Computed values

With r²SCAN-D4/SMD//B3LYP-D4, we obtain for the breaking of the silicon-silicon bond in Si(SiH3)2(OH)-SiH3 (a molecular model of silicon) by the F⁻ ion in water (microsolvated by 2 extra waters, 1 mol/L etchant, associative route) (remark: this method missed its lab check; in ωB97M-V/SMD it lies below a neighboring minimum, so is no barrier from that side) a TS3 free energy referenced to the free reactants (H transfer, 25 °C) of 30.9 kJ/mol.
Calculations on the aqueous cleavage of the Si-N bond of Si(OH)2F-NHSiH3 (a cluster model of silicon nitride) by OH⁻ (3 further explicit waters, etchant at 1 mol/L, associative path) with DLPNO-CCSD(T)/CBS//B3LYP-D4 plus ωB97M-V/SMD solvation (remark: this method missed its lab check; in ωB97M-V/SMD it lies below a neighboring minimum, so is no barrier from that side) yield a TS3 free energy referenced to the free reactants (H transfer, 25 °C) of 18.5 kJ/mol.
With PBE0-D3(BJ)/SMD//B3LYP-D4, we obtain for the SiF3-SnH3 + HO2⁻ reaction in aqueous solution (Si–Sn bond oxidation, SiGeSn cluster model) (extra explicit H2O: 3, etchant: 1 mol/L, reaction type: multistep oxidation) (remark: this method missed its lab check; no saddle was found, so a constrained structure stands in for it; in ωB97M-V/SMD it lies below a neighboring minimum, so is no barrier from that side) a Gibbs energy ΔG of transition state 3 (silicon–oxygen bond formation) at 25 °C with respect to the reactants at infinite separation of -50.2 kJ/mol.
Calculations on the aqueous cleavage of the Si-Si bond of Si(SiH3)2(OH)-SiH3 (a cluster model of silicon) by HF (6 further explicit waters, etchant at 1 mol/L, associative path) with PBE0-D3(BJ)/SMD//B3LYP-D4 (remark: this method missed its lab check; in ωB97M-V/SMD it lies below a neighboring minimum, so is no barrier from that side) yield a TS3 free energy referenced to the free reactants (H transfer, 25 °C) of 83.7 kJ/mol.